Computed values

According to PET-OMat-S (machine-learned potential), FeIrLaSi₂ in I4̄m2 (remark: without LO-TO splitting) has a highest zone-center phonon of 405 cm-1.
At the PET-MAD-S 1.6 (machine-learned potential) level, Al_Ga in GaMg₂Rh in P6₃/mmc (1 in 8) shows a substitution energy of -0.1 eV.
According to r2SCAN+SOC, C₇Nb₃Ta₄ in R3̄m has a formation energy of -0.7 eV/atom.
At the r²SCAN level, Al₆CuRu₇ in P4/mmm shows a density of states within about 0.4 eV of the Fermi level of 0.851 states/eV per atom.
At the r2SCAN+D4 level, BaSrTe₂ (112̄0) in R3m (7.0 Å film) shows a theoretical smallest direct gap of 2.110 eV.
According to r²SCAN, Ta2Ru3Co3 in Pmm2 has a density of states within about 0.4 eV of the Fermi level of 1.045 states/eV per atom.
According to r2SCAN+rVV10, Pb₄Se₃Sn₄Te₅ in Cm (remark: doubtful: it includes the strain energy of another functional's geometry) has a formation energy of -0.4 eV/atom.
According to MS-PBEl, CaPt₂Y (110) in P4/mmm (4.9 Å film) has a work function of 2.8 eV.
According to rVV10, RhS₃Sb in P2₁/m has a lowest optical phonon at the zone centre (negative if imaginary) of 58.04 cm⁻¹.
According to SG4, Zr_Nb (site 1 of 2) in N₃Nb₂Ta in P3̄m1 (1 in 16) has a density of states within about 0.4 eV of the Fermi level of 0.221 states/eV per atom.
At the r²SCAN level, In substituting for Zn in TaNi9Zn2 in P4/mmm (1 in 8) (remark: doubtful: it includes the strain energy of another functional's geometry) shows a substitution energy of 0.3 eV.
According to GGA-PBEsol, Ir₈O₁₅Si in P1 (middle pair) has a density of states within about 0.4 eV of the Fermi level of 0.569 states/eV per atom and an interaction energy of the pair (negative for attraction) of -0.571 eV.